{"formula": "Ag3AlZn2", "sg": "P4/mmm, no. 123", "xc": "DFT (r2SCAN)", "reflectance dip wavelength [nm]": 710, "reflectance at the dip [%]": 60}
{"formula": "Hf2SbSe6", "sg": "C2/m, no. 12", "xc": "r²SCAN+rVV10", "reflectance dip wavelength [nm]": 520, "reflectance at the dip [%]": 28}
{"formula": "LaYZn2Ge2", "sg": "P63/mmc", "xc": "DFT (r2SCAN)", "reflectance dip wavelength [nm]": 490, "reflectance at the dip [%]": 42}
{"formula": "Mg7Sr3Zn2", "sg": "R-3m, no. 166", "xc": "DFT (r2SCAN)", "reflectance dip wavelength [nm]": 460, "reflectance at the dip [%]": 62}
{"formula": "MgNdSi2", "sg": "I41/amd, no. 141", "xc": "DFT (r2SCAN)", "reflectance dip wavelength [nm]": 440, "reflectance at the dip [%]": 50}
{"formula": "La4Ir3", "sg": "I-43d", "xc": "DFT (r2SCAN)", "reflectance dip wavelength [nm]": 580, "reflectance at the dip [%]": 49}
{"formula": "AuMg6Rh2", "sg": "P-3m1, no. 164", "xc": "DFT (r2SCAN)", "reflectance dip wavelength [nm]": 500, "reflectance at the dip [%]": 52}
{"formula": "IrLa3Sr", "sg": "Imma, no. 74", "xc": "DFT (r2SCAN)", "reflectance dip wavelength [nm]": 400, "reflectance at the dip [%]": 44}
{"formula": "AgCoTi2", "sg": "P4/mmm, no. 123", "xc": "DFT (r2SCAN)", "reflectance dip wavelength [nm]": 490, "reflectance at the dip [%]": 45}
{"formula": "ZrCoIrSn", "sg": "F-43m", "xc": "DFT (r2SCAN)", "reflectance dip wavelength [nm]": 620, "reflectance at the dip [%]": 46}
{"formula": "AlCa2Ge4Ni3", "sg": "P-4m2, no. 115", "xc": "DFT (r2SCAN)", "reflectance dip wavelength [nm]": 490, "reflectance at the dip [%]": 31}
{"formula": "Ir2MoV", "sg": "P4/mmm, no. 123", "xc": "DFT (r2SCAN)", "reflectance dip wavelength [nm]": 690, "reflectance at the dip [%]": 59}
{"formula": "B3SnTa4", "sg": "P63/mmc, no. 194", "xc": "DFT (r2SCAN)", "reflectance dip wavelength [nm]": 620, "reflectance at the dip [%]": 46}
{"formula": "Ge3PtTe4Y8", "sg": "R-3m, no. 166", "xc": "r²SCAN+rVV10", "reflectance dip wavelength [nm]": 510, "reflectance at the dip [%]": 32}
{"formula": "Ca2Ni3Si5", "sg": "Ibam, no. 72", "xc": "DFT (r2SCAN)", "reflectance dip wavelength [nm]": 420, "reflectance at the dip [%]": 41}
{"formula": "BaCuN", "sg": "P42/mmc, no. 131", "xc": "DFT (r2SCAN)", "reflectance dip wavelength [nm]": 430, "reflectance at the dip [%]": 25}
{"formula": "AgBi3", "sg": "Imm2, no. 44", "xc": "r²SCAN+rVV10", "reflectance dip wavelength [nm]": 420, "reflectance at the dip [%]": 63}
{"formula": "NiPSe", "sg": "P213, no. 198", "xc": "DFT (r2SCAN)", "reflectance dip wavelength [nm]": 740, "reflectance at the dip [%]": 40}
{"formula": "Ca3Zn4", "sg": "Cmcm, no. 63", "xc": "DFT (r2SCAN)", "reflectance dip wavelength [nm]": 450, "reflectance at the dip [%]": 55}
{"formula": "Fe2NiPd", "sg": "I4/mmm, no. 139", "xc": "DFT (r2SCAN)", "reflectance dip wavelength [nm]": 460, "reflectance at the dip [%]": 56}
{"formula": "AuPdSi2Yb", "sg": "I-4m2, no. 119", "xc": "DFT (r2SCAN)", "reflectance dip wavelength [nm]": 420, "reflectance at the dip [%]": 36}
{"formula": "AgAl3Y2", "sg": "Fmmm, no. 69", "xc": "DFT (r2SCAN)", "reflectance dip wavelength [nm]": 500, "reflectance at the dip [%]": 39}
{"formula": "HfIr7", "sg": "Fm-3m, no. 225", "xc": "DFT (r2SCAN)", "reflectance dip wavelength [nm]": 410, "reflectance at the dip [%]": 57}
{"formula": "Bi5CaY4", "sg": "Immm, no. 71", "xc": "r²SCAN+rVV10", "reflectance dip wavelength [nm]": 520, "reflectance at the dip [%]": 32}
{"formula": "InPd", "sg": "C2/m, no. 12", "xc": "DFT (r2SCAN)", "reflectance dip wavelength [nm]": 520, "reflectance at the dip [%]": 49}
{"formula": "BaCu3", "sg": "P63/mmc, no. 194", "xc": "DFT (r2SCAN)", "reflectance dip wavelength [nm]": 390, "reflectance at the dip [%]": 46}
{"formula": "Ta2CSe2", "sg": "R-3m", "xc": "r²SCAN+rVV10", "reflectance dip wavelength [nm]": 470, "reflectance at the dip [%]": 31}
{"formula": "HfIn4Mg3", "sg": "I4/mmm, no. 139", "xc": "DFT (r2SCAN)", "reflectance dip wavelength [nm]": 660, "reflectance at the dip [%]": 65}
{"formula": "GeSn3Y5", "sg": "P63/mcm, no. 193", "xc": "DFT (r2SCAN)", "reflectance dip wavelength [nm]": 400, "reflectance at the dip [%]": 38}
{"formula": "B2CNi2Y", "sg": "I4/mmm, no. 139", "xc": "DFT (r2SCAN)", "reflectance dip wavelength [nm]": 520, "reflectance at the dip [%]": 48}
{"formula": "Y2NbMnSi2", "sg": "P-4m2", "xc": "DFT (r2SCAN)", "reflectance dip wavelength [nm]": 660, "reflectance at the dip [%]": 44}
{"formula": "Ca2Y2Zn3", "sg": "R-3m", "xc": "DFT (r2SCAN)", "reflectance dip wavelength [nm]": 570, "reflectance at the dip [%]": 42}